DFT results

With PET-OMat-S (machine-learned potential), we obtain for tetragonal BiLaSe$_{4}$Y$_{2}$ [No. 123] (remark: doubtful: the cell and its end members may not have kept one structure) an enthalpy of mixing ΔH$_{mix}$ from the Pm$\bar{3}$m end members LaY$_{3}$Se$_{4}$ and LaBi$_{3}$Se$_{4}$ of 75.90 meV atom⁻¹.